{"compound": "Ag2 Au7 In2", "space_group": "No. 12", "system": "(110)-oriented surface, 18.6 Å thick film", "method": "PET-OMAD-S (machine-learned potential)", "surface energy per unit area [J/m²]": 0.97}
{"compound": "As1 Ca1 N1 Ni1", "space_group": "No. 129", "method": "r2SCAN", "calculated band gap Eg [eV]": 0.00}
{"compound": "BaMgSi", "space_group": "Pnma", "system": "(010) surface, 9.5 Å film", "method": "PBEsol", "VBM depth below vacuum [eV]": 2.98}
{"compound": "Ni2 Si2 Y3", "space_group": "No. 71", "system": "(010)-oriented surface, 10.1 Å thick film", "method": "PBEsol", "DOS near EF (about ±0.2 eV) [states/eV per atom]": 1.008}
{"compound": "As1 Na5 O4 Te1", "space_group": "No. 129", "method": "r2SCAN", "volume [Å³/atom]": 20.0}
{"compound": "MgIn7", "space_group": "Fm-3m", "system": "Ca substituting for Mg, 1 in 4", "method": "HSE06", "remark": "doubtful", "DOS near EF (about ±0.4 eV) [states/eV per atom]": 0.479}
{"compound": "Al2 As6 Ga5 P1", "space_group": "No. 119", "system": "neutral P_As (site 2 of 3), 28 atoms per supercell", "method": "PBEsol", "average outward movement of the atoms coordinating the defect site [Å]": -0.062, "maximum atomic displacement in the host lattice [Å]": 0.063}
{"compound": "F3 Ge3 O4 P1", "space_group": "No. 1", "system": "neutral F_i, 33 atoms per supercell", "method": "PBEsol+D3(BJ)", "cell spin magnetic moment [μB]": 1, "maximum spin magnetic moment on a single atom [μB]": 0.363}
{"compound": "RuIrO4", "space_group": "Cmmm", "system": "neutral O interstitial, 24-atom cell", "method": "OFR2", "DOS near EF (about ±0.4 eV) [states/eV per atom]": 0.524}
{"compound": "GaSn7Si6Ge10", "space_group": "P1", "system": "far pair", "method": "SOGGA", "remark": "doubtful: it includes the strain energy of another functional's geometry", "E(pair) − E(isolated defects) [eV]": 0.124}
{"compound": "chalcopyrite CuInSe2", "system": "S_Se, site fraction 1/16", "method": "r2SCAN", "unit cell dimension a [Å]": 5.790, "c-axis length [Å]": 11.62, "average nearest-neighbor distance at the 4-coordinate dopant site [Å]": 2.404, "relative change in volume per atom [%]": -0.902}
{"compound": "β-TeO3", "system": "Ge_Te, site fraction 1/8", "method": "WC", "cell spin magnetic moment [μB]": 2, "maximum spin magnetic moment on a single atom [μB]": 0.212}
{"compound": "Sr2Pd3InSn4", "space_group": "P-4m2", "system": "neutral Sn vacancy (site 3 of 3), 30-atom cell, from the pure elements", "method": "PBEsol", "formation energy E_f [eV]": 1.20}
{"compound": "VCrFe2", "space_group": "F-43m", "system": "(110) surface, 4.0 Å film", "method": "MACE-MPA-0 (machine-learned potential)", "surface energy per unit area [J/m²]": 2.49}
{"compound": "Pt2 Sc1 Zn1", "space_group": "No. 194", "method": "PBEsol", "formation enthalpy [eV/atom]": -0.90}
{"compound": "MgCdSSe", "space_group": "P4/mmm", "method": "PBEsol+D3(BJ)", "DOS near EF (about ±0.2 eV) [states/eV per atom]": 0.096}
{"compound": "MgMn2O8", "space_group": "P-3m1", "system": "sheet, 1 layer", "method": "r2SCAN+D3(BJ)", "VBM depth below vacuum [eV]": 8.74}
{"compound": "Co1 Fe2 Mn3", "space_group": "No. 35", "method": "PBEsol", "DOS near EF (about ±0.2 eV) [states/eV per atom]": 1.591, "spin polarization near the Fermi level [%]": 24.69, "maximum spin magnetic moment on a single atom [μB]": 2.141}
{"compound": "MnB3", "space_group": "C2/m", "method": "r2SCAN", "DOS near EF (about ±0.4 eV) [states/eV per atom]": 0.239, "spin polarization near the Fermi level [%]": -2.22, "Voigt–Reuss–Hill shear modulus [GPa]": 191.6, "polycrystalline Young's modulus (Hill) [GPa]": 457.2, "maximum spin magnetic moment on a single atom [μB]": 1.564, "Poisson's ratio νH in the Hill approximation": 0.194}
{"compound": "La2 Pd1 Si3", "space_group": "No. 191", "system": "neutral La_i, 24-atom cell, μi = μi(pure element)", "method": "r2SCAN+SOC", "formation energy E_f [eV]": 4.23}
{"compound": "Ag2Al2SSe3", "space_group": "C2", "method": "HSE06", "unit cell dimension a [Å]": 12.25, "length of lattice vector b [Å]": 5.976, "c-axis length [Å]": 5.904, "crystallographic density Dx [g/cm³]": 4.691, "average nearest-neighbor distance ⟨dNN⟩ [Å]": 2.391, "cell angle beta (conventional cell) [deg]": 118.1}
{"compound": "Al2 Fe1 Mn1 Rh2 Ti2", "space_group": "No. 115", "method": "PBEsol+DMFT", "largest lasting magnetic moment of any d shell in the paramagnetic regime [μB]": 1.244, "largest instantaneous d-electron local moment [μB]": 2.180}
{"compound": "In1 Sr1 Zn2", "space_group": "No. 160", "system": "(11-20)-oriented surface, 8.8 Å thick film", "method": "vdW-DF3-opt1", "remark": "doubtful: it includes the strain energy of another functional's geometry", "surface energy per unit area [J/m²]": 0.81}
{"compound": "PbSnSSe", "space_group": "P2/m", "system": "neutral Pb vacancy (next to 4 S and 2 Se), 32-atom cell, from the pure elements", "method": "MACE-MPA-0 (machine-learned potential)", "formation energy E_f [eV]": 0.78}